[revPBE] rock-salt aluminum nitride: theoretical band gap = 4.7 eV; vs expt.: AlN (adamantine, P63mc): band gap 6.2 eV (300 K)
[PET-OMAD-S (machine-learned potential)] Cd2STe [P3m1]: energy of formation = -0.5 eV/atom
[MACE-MPA-0 (machine-learned potential)] cubic perovskite barium ruthenate [#221]: bulk modulus = 158 GPa
[GGA-PBEsol] CoCu2Pt3 [#156]: density of states within about 0.4 eV of the Fermi level = 0.805 states/eV per atom, spin polarisation near the Fermi level = -34.55 %, largest spin moment on one atom = 1.836 μB